Simulation summary

Crystal & Symmetry & Method & Remark & Formation energy [eV per atom] \\
\hline
cubic CuF$_{6}$Rb$_{2}$Rh & #225 & PET-MAD-S 1.6+D3(BJ) (machine-learned potential) & - & -2.29 \\
tetragonal RuTi$_{4}$ & #87 & LAK & doubtful: it includes the strain energy of another functional's geometry & -0.33 \\
orthorhombic C$_{2}$HfSi & #26 & DFT-LDA & doubtful: it includes the strain energy of another functional's geometry & -0.16 \\
MgPdGa & P21/c & GAM & doubtful: it includes the strain energy of another functional's geometry & -0.33 \\
tetragonal ordered NiGe$_{0.5}$Si$_{0.5}$ & #129 & rSCAN & doubtful: it includes the strain energy of another functional's geometry & -0.27 \\
monoclinic AuO$_{5}$PZr & #15 & r2SCAN meta-GGA & - & -2.40 \\
orthorhombic Ge$_{2}$HgS$_{4}$Sn & #65 & GGA-PBEsol & - & -0.24 \\
Pt3ZrTeSe7 & P3m1 & r²SCAN+D3(BJ) & - & -0.71 \\
rhombohedral As$_{2}$In$_{5}$NSb$_{2}$ & #160 & r²SCAN+SOC & doubtful: it includes the strain energy of another functional's geometry & -0.06 \\
orthorhombic AgAl$_{6}$Co$_{5}$ & #65 & DFT-LDA & doubtful: it includes the strain energy of another functional's geometry & -0.51 \\
tetragonal Co$_{2}$FeIr$_{2}$MnPb$_{2}$ & #115 & r2SCAN meta-GGA & - & 0.13 \\
WNi4 & I4/m & HSE06 hybrid DFT & doubtful: it includes the strain energy of another functional's geometry & 0.06 \\
monoclinic ordered Cs$_{0.5}$Li$_{0.5}$O & #15 & LAK & doubtful: it includes the strain energy of another functional's geometry & -1.35 \\
monoclinic CuSe$_{3}$TiTl & #11 & PET-OMAD-S (machine-learned potential) & - & -0.74 \\
MgAg2MoSe4 & I-4 & r²SCAN+D3(BJ) & not the ground state & -0.44 \\
tetragonal ordered Ba$_{0.5}$Sr$_{0.5}$O & #123 & r2SCAN meta-GGA & - & -2.82 \\
ZrAu2 & Cmmm & HSE06 hybrid DFT & doubtful: it includes the strain energy of another functional's geometry & -0.53 \\
In2Al5P4As3 & R3m & PET-MAD-S 1.6 (machine-learned potential) & - & -0.56 \\
tetragonal Ag$_{4}$FeY$_{5}$ & #123 & HSE06 hybrid DFT & doubtful & -0.27 \\
CaZr2Pt3 & P4/mmm & GGA-PBEsol & - & -0.95 \\
monoclinic F$_{4}$ORe & #15 & BEEF-vdW & - & -2.08 \\
orthorhombic AlCaLaSn & #38 & GGA-PBEsol & - & -0.56 \\
Fe3Pd & Cmmm & RPA@PBEsol & doubtful: it includes the strain energy of another functional's geometry & -0.02 \\
tetragonal AlCr$_{4}$ & #87 & PET-OMat-S (machine-learned potential) & - & -0.06 \\